DFT results

Compound, System, Theory, Remark, Result
bare Si(001)-2×1, "band of the symmetric Ge-H stretch of GeH3 bonded to Ge (one mode per cell) at the reacting site after the step GeH4(g) → GeH3* + H* (at neighbouring atoms of two dimers in one row (bare Ge and bare Ge)), A_cell = 2.4 nm²", PBEsol, the product may have lower forms, harmonic wavenumber 2071 cm-1
α-cristobalite SiO2(101) with 4.9 single silanols per nm², "band of the antisymmetric Si-H stretch of SiH3 bonded to O (one mode per cell) at the reacting site after the step Hf-O-H* + SiH3(NiPr2) → Hf-O-SiH3* + HNiPr2 (earlier: HfCl4 binds at O-H and loses Cl as HCl, then H2O replaces the grafted group's Cl with OH, releasing HCl (three times)), 1.6 nm² cell", PBEsol, such values missed their lab check in r2SCAN+rVV10; the product may have lower forms, harmonic wavenumber 2141 cm-1
β-Si3N4(0001) with 6.0 NH2/nm² and 6.0 NH/nm², "band of the antisymmetric N-C stretch of CH3 bonded to N (mixed with the skeletal bend at Si bonded to two C and two N; rock of CH3 bonded to N; one mode per cell) at the reacting site after the step N-H* + SiMe3(NMe2) → N-SiMe2(NMe2)* + CH4, A_cell = 1.5 nm²", r²SCAN+rVV10, such values missed their lab check in r2SCAN+rVV10; the product may have lower forms, harmonic wavenumber 1185 cm-1; harmonic wavenumber with D in place of H 1176 cm-1